Calculations on monoclinic Nb₅VMo₂ [C2] (-1.5% uniaxial strain along [100]) with PET-OMat-S (machine-learned potential) yield a lowest q = 0 optical phonon frequency ν_opt (minus sign if imaginary) of 144.9 cm-1.